Computed values

Compound; Symmetry; Functional; Result
RhZnIn2; #194; r²SCAN; "plasma frequency 5.20 eV; rms Fermi velocity 9.51 ×10⁵ m/s; resistivity times mean free path 17.5 ×10⁻¹⁶ Ω m²; lowest plasma frequency 3.94 eV; highest plasma frequency 5.72 eV; resistivity times mean free path along best axis 14.5 ×10⁻¹⁶ Ω m²"
NiPt; R-3m; r²SCAN; "plasma frequency 6.96 eV; rms Fermi velocity 6.38 ×10⁵ m/s; resistivity times mean free path 7.45 ×10⁻¹⁶ Ω m²; lowest plasma frequency 4.86 eV; highest plasma frequency 7.81 eV; resistivity times mean free path along best axis 6.25 ×10⁻¹⁶ Ω m²"
Ru2GeSi; #123; r²SCAN; "plasma frequency 5.87 eV; rms Fermi velocity 10.8 ×10⁵ m/s; resistivity times mean free path 16.0 ×10⁻¹⁶ Ω m²; lowest plasma frequency 5.26 eV; highest plasma frequency 6.15 eV; resistivity times mean free path along best axis 14.7 ×10⁻¹⁶ Ω m²"
SrFeGe3; #107; r²SCAN; "plasma frequency 2.01 eV; rms Fermi velocity 2.83 ×10⁵ m/s; resistivity times mean free path 40.6 ×10⁻¹⁶ Ω m²; lowest plasma frequency 1.48 eV; highest plasma frequency 2.23 eV; resistivity times mean free path along best axis 33.6 ×10⁻¹⁶ Ω m²"
La3Pd7Ga4; #12; r²SCAN; "plasma frequency 3.26 eV; rms Fermi velocity 4.15 ×10⁵ m/s; resistivity times mean free path 20.6 ×10⁻¹⁶ Ω m²; lowest plasma frequency 2.45 eV; highest plasma frequency 4.03 eV; resistivity times mean free path along best axis 14.3 ×10⁻¹⁶ Ω m²"
Ca3Ag2; Immm; r²SCAN; "plasma frequency 4.68 eV; rms Fermi velocity 5.90 ×10⁵ m/s; resistivity times mean free path 14.4 ×10⁻¹⁶ Ω m²; lowest plasma frequency 3.37 eV; highest plasma frequency 5.32 eV; resistivity times mean free path along best axis 11.9 ×10⁻¹⁶ Ω m²"
BaZn11Al; C2/m; r²SCAN; "plasma frequency 4.99 eV; rms Fermi velocity 8.89 ×10⁵ m/s; resistivity times mean free path 18.9 ×10⁻¹⁶ Ω m²; lowest plasma frequency 4.28 eV; highest plasma frequency 6.12 eV; resistivity times mean free path along best axis 13.6 ×10⁻¹⁶ Ω m²"
La6GeP2Se3; #12; r2SCAN+rVV10; "plasma frequency 3.52 eV; rms Fermi velocity 6.46 ×10⁵ m/s; resistivity times mean free path 26.1 ×10⁻¹⁶ Ω m²; lowest plasma frequency 3.37 eV; highest plasma frequency 3.63 eV; resistivity times mean free path along best axis 24.6 ×10⁻¹⁶ Ω m²"
RhPtZn6; #25; r²SCAN; "plasma frequency 5.84 eV; rms Fermi velocity 7.77 ×10⁵ m/s; resistivity times mean free path 11.9 ×10⁻¹⁶ Ω m²; lowest plasma frequency 4.17 eV; highest plasma frequency 7.36 eV; resistivity times mean free path along best axis 7.69 ×10⁻¹⁶ Ω m²"
WFeNi14; #123; r²SCAN; "plasma frequency 3.03 eV; rms Fermi velocity 1.82 ×10⁵ m/s; resistivity times mean free path 13.6 ×10⁻¹⁶ Ω m²; lowest plasma frequency 2.42 eV; highest plasma frequency 3.29 eV; resistivity times mean free path along best axis 12.4 ×10⁻¹⁶ Ω m²"
FeCuZn6; #123; r²SCAN; "plasma frequency 4.87 eV; rms Fermi velocity 6.17 ×10⁵ m/s; resistivity times mean free path 14.5 ×10⁻¹⁶ Ω m²; lowest plasma frequency 2.94 eV; highest plasma frequency 5.59 eV; resistivity times mean free path along best axis 11.6 ×10⁻¹⁶ Ω m²"
MnAu7; #225; r²SCAN; "plasma frequency 5.94 eV; rms Fermi velocity 8.29 ×10⁵ m/s; resistivity times mean free path 12.2 ×10⁻¹⁶ Ω m²"
Sc2InAl; #123; r²SCAN; "plasma frequency 3.56 eV; rms Fermi velocity 4.26 ×10⁵ m/s; resistivity times mean free path 17.9 ×10⁻¹⁶ Ω m²; lowest plasma frequency 3.51 eV; highest plasma frequency 3.59 eV; resistivity times mean free path along best axis 17.6 ×10⁻¹⁶ Ω m²"
Sr2PdPtBi4; Amm2; r2SCAN+rVV10; "plasma frequency 3.86 eV; rms Fermi velocity 7.16 ×10⁵ m/s; resistivity times mean free path 24.5 ×10⁻¹⁶ Ω m²; lowest plasma frequency 2.35 eV; highest plasma frequency 4.83 eV; resistivity times mean free path along best axis 16.5 ×10⁻¹⁶ Ω m²"
CeThIr2P2; #164; r²SCAN; "plasma frequency 2.15 eV; rms Fermi velocity 2.38 ×10⁵ m/s; resistivity times mean free path 29.7 ×10⁻¹⁶ Ω m²; lowest plasma frequency 1.83 eV; highest plasma frequency 2.30 eV; resistivity times mean free path along best axis 26.4 ×10⁻¹⁶ Ω m²"
Sc4Rh2Cu; #166; r²SCAN; "plasma frequency 4.05 eV; rms Fermi velocity 4.36 ×10⁵ m/s; resistivity times mean free path 13.6 ×10⁻¹⁶ Ω m²; lowest plasma frequency 3.87 eV; highest plasma frequency 4.13 eV; resistivity times mean free path along best axis 13.1 ×10⁻¹⁶ Ω m²"
ZnHf6N3; #11; r²SCAN; "plasma frequency 2.36 eV; rms Fermi velocity 2.65 ×10⁵ m/s; resistivity times mean free path 25.6 ×10⁻¹⁶ Ω m²; lowest plasma frequency 1.76 eV; highest plasma frequency 3.04 eV; resistivity times mean free path along best axis 16.1 ×10⁻¹⁶ Ω m²"
Zr3SiC; #63; r²SCAN; "plasma frequency 3.78 eV; rms Fermi velocity 4.30 ×10⁵ m/s; resistivity times mean free path 15.2 ×10⁻¹⁶ Ω m²; lowest plasma frequency 2.93 eV; highest plasma frequency 5.02 eV; resistivity times mean free path along best axis 8.97 ×10⁻¹⁶ Ω m²"
Ba3Ga8; #71; r²SCAN; "plasma frequency 2.71 eV; rms Fermi velocity 4.44 ×10⁵ m/s; resistivity times mean free path 35.7 ×10⁻¹⁶ Ω m²; lowest plasma frequency 1.91 eV; highest plasma frequency 3.11 eV; resistivity times mean free path along best axis 27.9 ×10⁻¹⁶ Ω m²"
Sr3Co4Ge4; #217; r²SCAN; "plasma frequency 1.19 eV; rms Fermi velocity 2.12 ×10⁵ m/s; resistivity times mean free path 81.4 ×10⁻¹⁶ Ω m²"
Ba3AlGe3; #44; r²SCAN; "plasma frequency 2.39 eV; rms Fermi velocity 4.24 ×10⁵ m/s; resistivity times mean free path 37.6 ×10⁻¹⁶ Ω m²; lowest plasma frequency 0.83 eV; highest plasma frequency 3.59 eV; resistivity times mean free path along best axis 16.9 ×10⁻¹⁶ Ω m²"
Ba4Fe3O10; #139; r2SCAN+U; "plasma frequency 2.31 eV; rms Fermi velocity 4.80 ×10⁵ m/s; resistivity times mean free path 50.6 ×10⁻¹⁶ Ω m²; lowest plasma frequency 0.26 eV; highest plasma frequency 2.82 eV; resistivity times mean free path along best axis 34.2 ×10⁻¹⁶ Ω m²"
Ca2LaSc; P4mm; r²SCAN; "plasma frequency 1.83 eV; rms Fermi velocity 2.42 ×10⁵ m/s; resistivity times mean free path 38.2 ×10⁻¹⁶ Ω m²; spin polarisation of current 4 %"
TiMo3Fe8; #156; r²SCAN; "plasma frequency 2.39 eV; rms Fermi velocity 2.01 ×10⁵ m/s; resistivity times mean free path 19.5 ×10⁻¹⁶ Ω m²; lowest plasma frequency 2.39 eV; highest plasma frequency 2.40 eV; resistivity times mean free path along best axis 19.1 ×10⁻¹⁶ Ω m²"
Au3InSn2; #139; r²SCAN; "plasma frequency 8.97 eV; rms Fermi velocity 12.9 ×10⁵ m/s; resistivity times mean free path 8.25 ×10⁻¹⁶ Ω m²; lowest plasma frequency 8.91 eV; highest plasma frequency 9.10 eV; resistivity times mean free path along best axis 8.22 ×10⁻¹⁶ Ω m²"
ScCoAl3; #62; r²SCAN; "plasma frequency 3.13 eV; rms Fermi velocity 3.85 ×10⁵ m/s; resistivity times mean free path 20.7 ×10⁻¹⁶ Ω m²; lowest plasma frequency 2.16 eV; highest plasma frequency 4.29 eV; resistivity times mean free path along best axis 11.6 ×10⁻¹⁶ Ω m²"
Sc3TiN4; #65; r²SCAN; "plasma frequency 4.69 eV; rms Fermi velocity 7.15 ×10⁵ m/s; resistivity times mean free path 16.1 ×10⁻¹⁶ Ω m²; lowest plasma frequency 4.63 eV; highest plasma frequency 4.77 eV; resistivity times mean free path along best axis 15.6 ×10⁻¹⁶ Ω m²"
La3RuAg; #2; r²SCAN; "plasma frequency 2.11 eV; rms Fermi velocity 2.59 ×10⁵ m/s; resistivity times mean free path 31.0 ×10⁻¹⁶ Ω m²; lowest plasma frequency 1.98 eV; highest plasma frequency 2.24 eV; resistivity times mean free path along best axis 28.0 ×10⁻¹⁶ Ω m²"
Ti2NbIr5; Pbam; r²SCAN; "plasma frequency 3.59 eV; rms Fermi velocity 3.73 ×10⁵ m/s; resistivity times mean free path 15.6 ×10⁻¹⁶ Ω m²; lowest plasma frequency 3.03 eV; highest plasma frequency 4.17 eV; resistivity times mean free path along best axis 11.6 ×10⁻¹⁶ Ω m²"
Fe5GaAl2; #139; r²SCAN; "plasma frequency 4.78 eV; rms Fermi velocity 3.96 ×10⁵ m/s; resistivity times mean free path 11.3 ×10⁻¹⁶ Ω m²; lowest plasma frequency 4.57 eV; highest plasma frequency 4.88 eV; resistivity times mean free path along best axis 11.1 ×10⁻¹⁶ Ω m²"
La4Si7; #20; r²SCAN; "plasma frequency 2.06 eV; rms Fermi velocity 2.87 ×10⁵ m/s; resistivity times mean free path 35.9 ×10⁻¹⁶ Ω m²; lowest plasma frequency 2.01 eV; highest plasma frequency 2.12 eV; resistivity times mean free path along best axis 33.1 ×10⁻¹⁶ Ω m²"
ScMn2GeC; Cmcm; r²SCAN; "plasma frequency 2.54 eV; rms Fermi velocity 3.06 ×10⁵ m/s; resistivity times mean free path 24.9 ×10⁻¹⁶ Ω m²; lowest plasma frequency 1.36 eV; highest plasma frequency 3.37 eV; resistivity times mean free path along best axis 15.8 ×10⁻¹⁶ Ω m²"